At the r2SCAN ΔSCF on r2SCAN+rVV10 geometries level, an N atom (in C2H8N, which has no bond to the surface; bonded to 2 H and 2 C; donating 2 H bonds to O) of reacted HNMe2 (turned into C2H8N (with H from the slab, with no bond to the surface)) on hydroxylated (0001)-oriented α-Al2O3 slab with 5.1 singly coordinated and 5.1 bridging OH groups per nm² (coverage 0.73 × 10¹⁴ cm⁻²) (remark: not checked against measurements; other products may be lower) shows a N 1s CLS vs. N bonded to H and 2 C in gas-phase HNMe2 of 2.63 eV, an initial-state part of the N 1s shift (relative to N bonded to H and 2 C in gaseous HNMe2) of 3.68 eV and a final-state (screening) part of the N 1s shift (relative to N bonded to H and 2 C in gaseous HNMe2) of -1.05 eV.

According to PBEsol ΔSCF on r2SCAN+rVV10 geometries, an N atom (in C16H41HfN4; bonded to H, 2 C and Hf) of reacted Hf(NEt2)4 (turned into C16H41HfN4 (with H from the slab, on O)) on hydroxylated m-HfO2(-111) with terminal and bridging OH coverages of 2.3 and 2.3 nm⁻² (coverage 0.57 × 10¹⁴ cm⁻²) (remark: not checked against measurements; other products may be lower) has a core-level N 1s binding-energy shift relative to N bonded to 2 C and Hf in gaseous Hf(NEt2)4 of 1.62 eV.

At the r2SCAN ΔSCF on r2SCAN+rVV10 geometries level, an N atom (in C8H24N4Ta; bonded to 2 C and Ta, and to Mo of the surface; N-C 1.46 to 1.47 Å, N-Ta 2.15 Å, N-surface Mo 2.27 Å) of reacted Ta(NMe2)5 (split into C8H24N4Ta (on Mo) and C2H6N (on Mo)) on bare Mo(110) slab (coverage 0.89 × 10¹⁴ cm⁻²) (remark: not checked against measurements; other products may be lower) shows a core-level N 1s binding-energy shift (relative to N bonded to 2 C and Ta in gaseous Ta(NMe2)5, a mean over 5 such atoms, after adding the adsorbate-free surface's work function) of 0.71 eV, an initial-state part of the N 1s shift (relative to N bonded to 2 C and Ta in gaseous Ta(NMe2)5, a mean over 5 such atoms, after adding the adsorbate-free surface's work function) of 2.79 eV and a final-state (screening) part of the N 1s shift (relative to N bonded to 2 C and Ta in gaseous Ta(NMe2)5, a mean over 5 such atoms, after adding the adsorbate-free surface's work function) of -2.08 eV.

According to HSE06 ΔSCF on r2SCAN+rVV10 geometries, an N atom (in C6H16N2Zr; bonded to 2 C and Zr; one of 2 alike) of the adsorbed product of the step O-H* + O-Zr(NEtMe)3* → (O)2Zr(NEtMe)2* + HNEtMe (earlier: Zr(NEtMe)4 binds at O-H and loses NEtMe as HNEtMe) on amorphous InGaZnO4 with 6.9 OH per nm² (coverage 0.86 per nm²) (remark: not checked against measurements; one small patch, and a learned potential made the glass; the surface is metastable, as it has a lower form; the product may have lower forms) has a N 1s core-level shift with respect to N bound to 2 C and Zr in gaseous Zr(NEtMe)4 of -0.39 eV.

At the HSE06 ΔSCF on r2SCAN+rVV10 geometries level, an N atom (in C4H13N2Si; bonded to 2 C and Si) of the adsorbed product of the step O-H* + SiH(NMe2)3 → O-SiH(NMe2)2* + HNMe2 on hydroxylated anatase TiO2(001) surface (4.7 terminal OH/nm²) (coverage 0.78 × 10¹⁴ cm⁻²) (remark: not checked against measurements; the real surface's full reconstruction is left out; the product may have lower forms) shows a N 1s BE shift relative to N coordinated to 2 C and one Si in tris(dimethylamino)silane (TDMAS) vapor of 0.15 eV.

According to r2SCAN ΔSCF on r2SCAN+rVV10 geometries, an N atom (bonded to 2 C and Hf; one of 3 alike) of intact adsorbed Hf(NMe2)4 on amorphous Si3N4 with 4.3 F and 4.3 NH per nm² (coverage 0.86 per nm²) (remark: not checked against measurements; one small patch, and a learned potential made the glass; the surface is metastable, as it has a lower form) has a N 1s core-electron binding energy shift (ΔCEBE) relative to N coordinated by 2 C and one Hf in the free TDMAH molecule of -0.10 eV, a N 1s binding-energy shift excluding final-state relaxation (reference: N bonded to 2 C and Hf in the gas-phase Hf(NMe2)4 precursor) of 0.79 eV and a final-state contribution to the N 1s binding energy shift relative to N bonded to 2 C and Hf in gas-phase Hf(NMe2)4 of -0.89 eV.

According to HSE06 ΔSCF on r2SCAN+rVV10 geometries, an N atom (in C11H24N3Zr; bonded to 2 C and Zr; N-C 1.44 Å, N-Zr 2.08 Å) of reacted ZrCp(NMe2)3 (turned into C11H24N3Zr (with H from the slab, on O)) on amorphous SiO2 with 4.1 OH per nm² (coverage 0.69 per nm²) (remark: not checked against measurements; one small patch, and a learned potential made the glass; the surface is metastable, as it has a lower form; other products may be lower) has a nitrogen 1s core-level binding-energy shift relative to gas-phase CpZr(NMe2)3 N bonded to 2 C and Zr, averaged over 3 atoms of -0.48 eV.

At the r2SCAN ΔSCF on HSE06 geometries level, an N atom (bonded to 1 H at 1.03 Å, 2 Si at 1.84 to 2.10 Å and 1 Ga at 2.03 Å; 3.4 Å from the defect's centre; 1.3 Å into the amorphous Si3N4 from the interface at the metal face (0001) of Al0.25Ga0.75N) at a Ga dangling bond (backed by three N) (charge -1; 0.5 Å into the Al0.25Ga0.75N from the interface at the metal face (0001) of Al0.25Ga0.75N) in a stack of Si3N4 on the polar faces of Al0.25Ga0.75N (remark: atoms' shifts narrowly missed their lab check; one small model of the interface; the defect has rebonded away from its first site) shows a XPS binding-energy shift of N 1s from the same atom's defect-free value of -1.09 eV.

At the PBEsol ΔSCF on r2SCAN geometries level, a tin–nitrogen defect pair (Sn_C–N_C) in cubic diamond (carbon) (charge -1, atom: N with 2 C at 1.35 Å and 1 Sn at 1.84 Å, part of the defect) (remark: such values missed their lab check; one k-point can split like atoms by about 0.3 eV) shows a N 1s binding energy minus that of nitrogen substituting for carbon in charge state +1 of -7.04 eV.

At the HSE06 ΔSCF on r2SCAN+rVV10 geometries level, an N atom (in C2H6N; bonded to 2 C, and to Ga of the surface) of reacted SiH(NMe2)3 (split into C4H12N2Si (on Ga and O), H (on Ga) and C2H6N (on Ga)) on pristine (010) facet of β-phase Ga2O3 (coverage 0.73 × 10¹⁴ cm⁻²) (remark: not checked against measurements; the surface is metastable, as it has a lower form; other products may be lower) shows a N 1s BE shift relative to N coordinated to 2 C and one Si in tris(dimethylamino)silane (TDMAS) vapor of -0.22 eV.

At the r2SCAN ΔSCF on r2SCAN+rVV10 geometries level, an N atom (bonded to 2 C and Si, and to Ga of the surface) of intact adsorbed SiH3(NiPr2) on GaN(10-10) (clean surface) (coverage 1.01 × 10¹⁴ cm⁻²) (remark: not checked against measurements; at best metastable, as a reacted form is lower) shows a chemical shift of the nitrogen 1s binding energy relative to nitrogen bound to 2 C and Si in SiH3(NiPr2) vapour of 0.93 eV, a ΔE_IS(N 1s) vs. N bonded to 2 C and Si in gaseous SiH3(NiPr2) of 2.70 eV and a final-state (screening) contribution to the N 1s core-level shift relative to N bonded to 2 C and Si in gaseous SiH3(NiPr2) of -1.77 eV.

At the HSE06 ΔSCF on r2SCAN+rVV10 geometries level, an N atom (in C8H26HfN4; bonded to H, 2 C and Hf; donating an H bond to O; one of 2 alike) of reacted Hf(NMe2)4 (turned into C8H26HfN4 (with H2 from the slab, on O)) on AlN(0001) surface with 3/4 of the topmost Al atoms terminated by OH and the remaining 1/4 by H2O (coverage 1.00 × 10¹⁴ cm⁻²) (remark: not checked against measurements; the slab has an unscreened polarization field; the surface is metastable, as it has a lower form; other products may be lower) shows a N 1s core-electron binding energy shift (ΔCEBE) relative to N coordinated by 2 C and one Hf in the free TDMAH molecule of 2.33 eV.

At the PBEsol ΔSCF on r2SCAN geometries level, a silicon–aluminum defect pair (Si_B–Al_B) in h-boron nitride (at the measured lattice, charge -1, atom: N with 1 B at 1.40 Å, 1 Si at 1.72 Å and 1 Al at 1.74 Å, 1.7 Å from the defect) (remark: such values missed their lab check) shows a binding-energy shift of the N 1s photoemission peak from its position in the defect-free material of -2.54 eV.

At the HSE06 ΔSCF on r2SCAN+rVV10 geometries level, an N atom (in NH; bonded to H, and to 2 Ge of the surface) of reacted NH (inserted into a surface Ge-Ge bond) on bare Ge(100), with buckled dimers (p(2×2)) (coverage 0.78 per nm²) (remark: not checked against measurements; other products may be lower) shows a N 1s binding energy shift relative to N bonded to 3 H in gas-phase NH3 of -3.68 eV.

According to PBEsol ΔSCF on r2SCAN geometries, a niobium–nitrogen defect pair (Nb_Zr–N_O) in monoclinic zirconia (charge 0, on the O site with 4 Zr at 2.15 to 2.27 Å, atom: N with 1 Nb at 1.95 Å and 3 Zr at 2.20 to 2.32 Å, part of the defect) (remark: such values missed their lab check) has a N 1s binding energy minus that of nitrogen substituting for oxygen in charge state -1 of 0.61 eV.

At the PBEsol ΔSCF on r2SCAN+rVV10 geometries level, an N atom (in C6H18N3Ti; bonded to 2 C and Ti; one of 2 alike) of the adsorbed product of the step Ti(NMe2)4 → Ti(NMe2)3* + NMe2* on bare Si(100), with buckled dimers (p(2×2)) (coverage 0.85 per nm²) (remark: not checked against measurements; the product may have lower forms) shows a N 1s binding energy shift relative to N bonded to 2 C and Ti in gas-phase TDMAT of 0.60 eV.

At the HSE06 ΔSCF level, an N atom (bonded to 1 H at 1.01 Å and 3 Ga at 1.95 to 1.97 Å; bonded to the added H; 6.2 Å into the GaN from the interface at the N face (000-1) of GaN) at interstitial H (charge +1; 5.2 Å into the GaN from the interface at the N face (000-1) of GaN) in a stack of GaN capped with Si3N4 on its polar surfaces (remark: atoms' shifts narrowly missed their lab check; one small model of the interface) shows an E_B(N 1s) − ⟨E_B⟩(N 1s inside defect-free GaN) of 1.37 eV.

At the PBEsol ΔSCF on HSE06 geometries level, an N atom (bonded to 1 H at 1.02 Å and 2 Si at 1.71 to 1.76 Å; 3.2 Å from the defect's centre; 0.2 Å into the amorphous Si3N4 from the interface) at interstitial H (charge +1; 0.9 Å into the amorphous Si3N4 from the interface) in a stack of Si3N4 on (001)-oriented Si (remark: atoms' shifts narrowly missed their lab check; one small model of the interface; a bond of the stack has broken) shows a XPS binding-energy shift of N 1s from the same atom's defect-free value of 2.21 eV, an initial-state contribution to the N 1s core-level shift relative to the same atom without the defect of 1.64 eV and a screening part of the defect-induced N 1s core-level shift (same atom, with vs. without the defect) of 0.57 eV.

According to r2SCAN ΔSCF on HSE06 geometries, an N atom (bonded to 4 Ga at 1.86 to 1.99 Å; 3.1 Å from the defect's centre; 1.4 Å into the GaN from the interface at the Ga face (0001) of GaN) at an N vacancy (charge +3; 3.9 Å into the GaN from the interface at the Ga face (0001) of GaN) in a stack of GaN capped with SiO2 on its polar surfaces (remark: atoms' shifts narrowly missed their lab check; one small model of the interface; an unsure alignment) has an E_B(N 1s) − ⟨E_B⟩(N 1s inside defect-free GaN) of 1.33 eV.